{"compound": "NbVAl2", "space_group": "P4/mmm", "method": "r²SCAN", "mean atoms-in-molecules (AIM) charge on Nb [e]": -0.23, "mean atoms-in-molecules (AIM) charge on V [e]": 0.44, "mean atoms-in-molecules (AIM) charge on Al [e]": -0.10}
{"compound": "KMgInCl6", "space_group": "P-31c", "method": "r²SCAN+rVV10", "mean atoms-in-molecules (AIM) charge on K [e]": 0.88, "mean atoms-in-molecules (AIM) charge on Mg [e]": 1.74, "mean atoms-in-molecules (AIM) charge on In [e]": 1.76, "mean atoms-in-molecules (AIM) charge on Cl [e]": -0.73}
{"compound": "CsRbFe2I8", "space_group": "C2/m", "method": "r²SCAN+U+rVV10", "mean atoms-in-molecules (AIM) charge on Cs [e]": 0.84, "mean atoms-in-molecules (AIM) charge on Rb [e]": 0.88, "mean atoms-in-molecules (AIM) charge on Fe [e]": 1.15, "mean atoms-in-molecules (AIM) charge on I [e]": -0.50}
{"compound": "Li2TlPuO6", "space_group": "R3", "method": "r²SCAN", "mean atoms-in-molecules (AIM) charge on Li [e]": 0.91, "mean atoms-in-molecules (AIM) charge on Tl [e]": 1.71, "mean atoms-in-molecules (AIM) charge on Pu [e]": 2.76, "mean atoms-in-molecules (AIM) charge on O [e]": -1.05}